First-principles data

Task: estimate the r2SCAN+rVV10 result for the (100) 180° DW in polar Pca21-phase Hf0.5Zr0.5O2 (with the tetragonal pattern kept and the polar layers in register, cations ordered in planes that alternate along c, at -3% biaxial strain across the polar axis) (remark: not checked against measurements).
Answer: change in polarization across the wall (with oxygen staying in its cation tetrahedron) 127.5 μC/cm² and expansion across the wall -1 pm